Computed values

r2SCAN+D3(BJ) run on luzonite Al0.25Ga0.75As (P-43m) finished: calculated band gap Eg = 1.4 eV [experimental value: Al0.25Ga0.75As (alloy, F-43m): band gap = 1.81 eV (film, 300 K, direct, reflectivity)]